r2SCAN with half a core hole predicts that an O atom (neighbours In at 2.06 Å (which has 5 O), In at 2.09 Å (4 O), In at 2.14 Å (6 O); 3.53 Å from the defect) at an O vacancy (charge +2; the missing O was bonded to 3 In; nearest metals In at 2.5 Å, In at 2.6 Å, In at 2.9 Å, Ga at 3.1 Å and In at 3.2 Å) in In-Ga-O in the amorphous phase (In:Ga at. ratio 3:1) (1 eV broadening, energy scale calibrated to ZnO's measured peak) (remark: not checked against measurements; a learned potential made the glass; includes a lasting rearrangement of the glass) has an O K-edge XANES peak height (absolute cross section, peak 1 of 6) of 1.04 Mb, a maximum cross-section σ<sub>max</sub> of O K-edge absorption peak 2 of 6 of 0.86 Mb, an O K-edge XANES intensity at the top of peak 3 of 6 (as a cross section) of 0.65 Mb, a photoabsorption cross-section σ at O K-edge peak 4 of 6 of 0.63 Mb, a photoabsorption cross-section σ at O K-edge peak 5 of 6 of 0.45 Mb and a photoabsorption cross-section σ at O K-edge peak 6 of 6 of 0.50 Mb. LAK with a full core hole on r2SCAN geometries gives an O atom (neighbours Ga at 1.91 Å (which has 4 O), Ga at 1.92 Å (4 O), In at 2.26 Å (5 O); 1.64 Å from the defect) at an O vacancy (charge +2; the missing O was bonded to 3 Ga; nearest metals Ga at 1.9 Å, Ga at 2.1 Å, Ga at 2.4 Å, Ga at 3.1 Å and In at 3.3 Å) in amorphous In-Ga oxide (In:Ga = 1:2) (1 eV broadening, energy scale calibrated to ZnO's measured peak) (remark: not checked against measurements; a learned potential made the glass) an O K-edge XANES peak height (absolute cross section, peak 1 of 4) of 1.51 Mb, a maximum cross-section σ<sub>max</sub> of O K-edge absorption peak 2 of 4 of 0.77 Mb, an O K-edge XANES intensity at the top of peak 3 of 4 (as a cross section) of 0.36 Mb and a photoabsorption cross-section σ at O K-edge peak 4 of 4 of 0.43 Mb. r2SCAN with half a core hole gives an O atom (neighbours Ga at 2.03 Å (which has 5 O), In at 2.08 Å (4 O), In at 2.14 Å (6 O); 2.39 Å from the defect) at an O vacancy (charge +2; the missing O was bonded to 4 In; nearest metals In at 2.2 Å, In at 2.4 Å, In at 2.6 Å, In at 2.7 Å and In at 3.5 Å) in In-Ga-O in the amorphous phase (In:Ga at. ratio 2:1) (1 eV broadening, energy scale calibrated to ZnO's measured peak) (remark: not checked against measurements; a learned potential made the glass) an O K-edge XANES peak height (absolute cross section, peak 1 of 4) of 0.91 Mb, a maximum cross-section σ<sub>max</sub> of O K-edge absorption peak 2 of 4 of 0.90 Mb, an O K-edge XANES intensity at the top of peak 3 of 4 (as a cross section) of 0.94 Mb and a photoabsorption cross-section σ at O K-edge peak 4 of 4 of 0.69 Mb. r2SCAN with half a core hole gives an O atom (neighbours Ga at 1.83 Å (which has 4 O), Ga at 1.85 Å (4 O), In at 2.24 Å (5 O); 2.34 Å from the defect) at an O vacancy (charge +2; the missing O was bonded to 2 Ga and 1 Zn; nearest metals Ga at 2.1 Å, Ga at 2.4 Å, Ga at 2.8 Å, Ga at 3.0 Å and Zn at 3.2 Å) in a-InGaZnO (In:Ga:Zn = 1:4:1) (1 eV broadening, energy scale calibrated to ZnO's measured peak) (remark: not checked against measurements; a learned potential made the glass) an O K-edge XANES peak height (absolute cross section, peak 1 of 2) of 0.95 Mb and a maximum cross-section σ<sub>max</sub> of O K-edge absorption peak 2 of 2 of 1.11 Mb. r2SCAN with half a core hole gives an O atom (neighbours Zn at 1.92 Å (which has 4 O), In at 2.06 Å (5 O), In at 2.14 Å (6 O)) in a-InGaZnO (In:Ga:Zn = 10:1:1) (defect-free, quenched sample 3, rearranged to a lower form, 1 eV broadening, energy scale calibrated to ZnO's measured peak) (remark: not checked against measurements; a learned potential made the glass) an O K-edge XANES peak height (absolute cross section, peak 1 of 3) of 0.80 Mb, a maximum cross-section σ<sub>max</sub> of O K-edge absorption peak 2 of 3 of 1.02 Mb and an O K-edge XANES intensity at the top of peak 3 of 3 (as a cross section) of 0.45 Mb. LAK with a full core hole on r2SCAN geometries gives an O atom (neighbours Ga at 1.82 Å (which has 3 O), Ga at 1.89 Å (4 O), Zn at 1.93 Å (3 O); 2.92 Å from the defect) at an O vacancy (charge +2; the missing O was bonded to 2 Ga and 2 Zn; nearest metals Ga at 2.5 Å, Zn at 2.6 Å, Zn at 3.0 Å, Ga at 3.1 Å and Zn at 3.1 Å) in amorphous Ga-Zn oxide (Ga:Zn = 1:1) (1 eV broadening, energy scale calibrated to ZnO's measured peak) (remark: not checked against measurements; a learned potential made the glass) an O K-edge XANES peak height (absolute cross section, peak 1 of 3) of 1.29 Mb, a maximum cross-section σ<sub>max</sub> of O K-edge absorption peak 2 of 3 of 0.75 Mb and an O K-edge XANES intensity at the top of peak 3 of 3 (as a cross section) of 0.41 Mb. r2SCAN with half a core hole predicts that the mean spectrum of 8 random O atoms in amorphous InGaZnO<sub>4</sub> quenched at 270 K/ps (defect-free, quenched sample 5, 1 eV broadening, energy scale calibrated to ZnO's measured peak) (remark: not checked against measurements; a learned potential made the glass) has an O K-edge XANES peak height (absolute cross section, peak 1 of 2) of 1.08 Mb and a maximum cross-section σ<sub>max</sub> of O K-edge absorption peak 2 of 2 of 0.82 Mb. r2SCAN with half a core hole gives an O atom (neighbours Zn at 2.01 Å (which has 4 O), In at 2.09 Å (6 O), In at 2.13 Å (6 O), In at 2.35 Å (6 O)) in In-Zn-O in the amorphous phase (In:Zn at. ratio 5:1) (defect-free, quenched sample 1, 1 eV broadening, energy scale calibrated to ZnO's measured peak) (remark: not checked against measurements; a learned potential made the glass) an O K-edge XANES peak height (absolute cross section, peak 1 of 2) of 1.01 Mb and a maximum cross-section σ<sub>max</sub> of O K-edge absorption peak 2 of 2 of 1.10 Mb. r2SCAN with a full core hole gives an O atom (neighbours Ga at 1.80 Å (which has 6 O), Ga at 1.82 Å (4 O)) in amorphous In-Ga oxide (In:Ga = 1:5) (defect-free, quenched sample 5, 1 eV broadening, energy scale calibrated to ZnO's measured peak) (remark: not checked against measurements; a learned potential made the glass) an O K-edge XANES peak height (absolute cross section, peak 1 of 3) of 0.97 Mb, a maximum cross-section σ<sub>max</sub> of O K-edge absorption peak 2 of 3 of 0.94 Mb and an O K-edge XANES intensity at the top of peak 3 of 3 (as a cross section) of 0.46 Mb. r2SCAN with a full core hole predicts that the mean spectrum of 8 random O atoms in amorphous Ga-Zn oxide (Ga:Zn = 5:1) (defect-free, quenched sample 5, 1 eV broadening, energy scale calibrated to ZnO's measured peak) (remark: not checked against measurements; a learned potential made the glass) has an O K-edge XANES peak cross-section (only peak) of 1.08 Mb. r2SCAN with half a core hole predicts that an O atom (neighbours Zn at 2.04 Å (which has 4 O), In at 2.11 Å (5 O), In at 2.20 Å (6 O), In at 2.57 Å (6 O)) in In-Zn-O in the amorphous phase (In:Zn at. ratio 2:1) (defect-free, quenched sample 2, 1 eV broadening, energy scale calibrated to ZnO's measured peak) (remark: not checked against measurements; a learned potential made the glass) has an O K-edge XANES peak height (absolute cross section, peak 1 of 2) of 1.12 Mb and a maximum cross-section σ<sub>max</sub> of O K-edge absorption peak 2 of 2 of 1.17 Mb. r2SCAN with half a core hole predicts that an O atom (neighbours Zn at 1.96 Å (which has 4 O), Zn at 2.00 Å (4 O), In at 2.13 Å (5 O), In at 2.19 Å (5 O)) in amorphous In-Ga-Zn oxide (In:Ga:Zn = 1:1:4) (defect-free, quenched sample 5, 1 eV broadening, energy scale calibrated to ZnO's measured peak) (remark: not checked against measurements; a learned potential made the glass) has an O K-edge XANES peak height (absolute cross section, peak 1 of 3) of 0.88 Mb, a maximum cross-section σ<sub>max</sub> of O K-edge absorption peak 2 of 3 of 1.02 Mb and an O K-edge XANES intensity at the top of peak 3 of 3 (as a cross section) of 0.39 Mb.